Calculated properties

CuUAs$_2$ (space group P4/nmm), (001) plane strained biaxially by +1.5%, remaining dimensions unchanged | r2SCAN (remark: doubtful: differences from other cells or methods may come from unequal k-meshes, smearings or other settings) | largest local magnetic moment (spin contribution): 2.275 μB
MgPb$_3$Se$_4$ (space group I4/mmm) | r2SCAN | hole effective mass (harmonic mean over directions): 0.129 m_e | 50th-percentile optical transition energy: 3.138 eV